First-principles data

## BeMg2TeSeS (Cm)
r2SCAN meta-GGA results
BeMg2Te2Se–BeMg2SeS2 mixing energy (Cm endmembers as reference): -14.94 meV per atom